initially adsorbate-free monoclinic HfO₂(1̄11) after uptake of 0.8 HBr per nm², 1.31 nm² supercell
functional: r²SCAN+rVV10
shift of the vacuum level from the unmodified surface (against the potential deep in the slab): 0.15 eV

amorphous In-Zn-O with In:Zn = 1:5, O atom (bonded to 1 In and 3 Zn at 1.94 to 2.21 Å), quenched sample no. 1, free of defects
functional: r2SCAN
remark: such values missed their lab check; a learned potential made the glass
quadrupole coupling C_Q of ¹⁷O: -2.33 MHz
field-gradient asymmetry η: 0.07

InP:Si (F-43m, N_Si = 7.3×10²⁰ cm⁻³, 3.7% of In sites), periodic doping, neutral charge state, lattice vectors held at pristine r2SCAN+rVV10 values, SOC off
functional: LAK on r²SCAN geometries
remark: the same calculation in HSE06 missed its lab check
computed change in the band gap (undoped host with as many electrons in jellium): -0.006 eV

Si(100)-(2×1) with OH-Si-Si-H dimers, all oriented the same way along the row, reaction O-H* + GaMe3 → O-GaMe2* + CH4 (first ligand exchange), 1.18 nm² supercell
functional: transition-state theory on r²SCAN+rVV10
remark: this method missed its lab check on barriers
log10 of the rate constant of crossing the barrier in s⁻¹ (from the adsorbed state, 300 °C): 6.2
log10 of the rate constant of crossing the barrier in s⁻¹ (from the adsorbed state, 400 °C): 7.2

clean (0001)-oriented α-Al₂O₃ surface, Si atom (in C2H7Si; bonded to H and 2 C, and to O of the surface) of reacted SiHMe3 (split into C2H7Si (on Al and O) and CH3 (on Al)), coverage 0.73 × 10¹⁴ cm⁻²
functional: HSE06 ΔSCF on r²SCAN+rVV10 geometries
remark: not checked against measurements; other products may be lower
core-level Si 2p3/2 binding-energy shift (relative to Si bonded to H and 3 C in gaseous SiHMe3): 0.89 eV

interstitial C at the asymmetric 22° grain boundary (10 -9 -1 7)/(5 -11 6 7) in hcp Ru, site ranked 85 of 101 from the most stable by a learned potential, 0.84 solute atoms per nm²
functional: r²SCAN + Landauer transport
remark: this method missed its lab check on pure metals' clean boundaries
specific resistance added to the clean boundary's: 0.047 fΩ m²
specific resistance: 0.709 fΩ m²
mean electron reflection probability (incident from the (10 -9 -1 7) grain): 52.4 %
mean electron reflection probability (incident from the (5 -11 6 7) grain): 53.5 %
Landauer conductance per area: 0.7473 ×10¹⁵ S/m²

AlMe3 adsorbed on α-cristobalite SiO2(101) with 4.9 NH2 per nm², adsorbed as the whole molecule, 0.61 per square nanometre
functional: RPA+rSE@PBEsol//r²SCAN+rVV10
remark: not checked against measurements; counts from the monomer, though the vapour can be largely dimers; the surface is metastable, as it has a lower form
adsorption energy (negative if bound): -1.47 eV

non-crystalline InGaZnO₄, Zn atom (bonded to 6 O; 2.59 Å from the defect) at interstitial H (charge +1; as a hydroxyl; nearest metals Ga at 2.6 Å, In at 2.6 Å, Zn at 2.6 Å, Zn at 2.9 Å and Ga at 3.2 Å)
functional: r2SCAN
remark: such values missed their lab check; a learned potential made the glass; includes a lasting rearrangement of the glass
quadrupole coupling C_Q of ⁶⁷Zn: -14.3 MHz
field-gradient asymmetry η: 0.40

amorphous multicomponent oxide with In, Ga and Zn cations in a mole ratio of 2:1:2, Zn atom (neighbours O at 1.90, 2.01 and 2.03 Å; H at 1.57 Å; nearest metal Zn at 2.79 Å; 1.57 Å from the defect) at an O vacancy holding one H (charge -1; as H on metal; the missing O was bonded to 1 In, 1 Ga and 2 Zn; nearest metals Ga at 1.5 Å, In at 1.9 Å, Zn at 2.2 Å, In at 3.0 Å and In at 3.6 Å)
functional: r2SCAN
remark: not checked against measurements; a learned potential made the glass; metals trap two of the electrons, and in HSE06 such forms are almost never as stable as charge +1; without the cell's charged background, about 0.2 eV higher per unit of positive charge; with the core hole its sign may differ
initial-state Zn 1s binding-energy shift (relative to its element's mean in the defect-free film): 0.62 eV
initial-state Zn 1s binding-energy shift (relative to the same atom without the defect): 0.43 eV

O vacancy with added 2 F near the interface of Al2O3 on GaN(0001), 0.8 Å inside the a-Al₂O₃ layer, measured from interface 1 with the Ga-face (0001) of GaN
functional: r2SCAN
remark: one site in one model; shallow levels aren't counted
stable charge across the gap of GaN: 0.00 e

single gas-phase pair of neutral Ti and I atoms, lowest state identified, atoms colliding head-on, vs. initial relative kinetic energy
functional: scalar-relativistic CCSD(T)
remark: not checked against measurements
distance of closest approach (at 30 eV): 1.458 Å
distance of closest approach (at 100 eV): 1.149 Å
distance of closest approach (at 300 eV): 0.873 Å
distance of closest approach (at 1000 eV): 0.614 Å
distance of closest approach (at 3000 eV): 0.4283 Å

PtY₂ in Pnma, no. 62, structure optimized with r2SCAN, axes chosen so that c > a > b
functional: r²SCAN with spin–orbit coupling + Boltzmann transport with a constant relaxation time
remark: the same calculation in r2SCAN missed its lab check on Hall coefficients for a constant mean free path; so anisotropic that a polycrystal's value can lie far from the mean
ordinary weak-field Hall coefficient at 295 K (negative if electron-like) (field along a): 0.397 ×10⁻¹⁰ m³/C
ordinary weak-field Hall coefficient at 295 K (negative if electron-like) (field along b): -3.69 ×10⁻¹⁰ m³/C
ordinary weak-field Hall coefficient at 295 K (negative if electron-like) (field along c): 1.01 ×10⁻¹⁰ m³/C
ordinary weak-field Hall coefficient at 295 K (negative if electron-like) (averaged over directions): -0.759 ×10⁻¹⁰ m³/C